Within r²SCAN, Ba5NbN4F2 (Amm2) is found to have a per-atom electron population of the occupied Ba(5p) states of 5.9, a band center ε_5p − E_VBM of occupied Ba states of -14.18 eV, a per-atom electron population of the occupied Nb(4d) states of 3.0, a band center ε_4d − E_VBM of occupied Nb states of -3.82 eV, a per-atom electron population of the occupied N(2p) states of 4.4 and a band center ε_2p − E_VBM of occupied N states of -2.92 eV.
Y2CoFeO6 (C2/m) was studied in r2SCAN+U, where its per-atom electron population of the occupied Y(4d) states equals 1.2, its band center ε_4d − E_VBM of occupied Y states equals -3.40 eV, its per-atom electron population of the occupied Co(3d) states equals 7.1, its band center ε_3d − E_VBM of occupied Co states equals -2.48 eV, its per-atom electron population of the occupied Fe(3d) states equals 5.6 and its band center ε_3d − E_VBM of occupied Fe states equals -5.84 eV.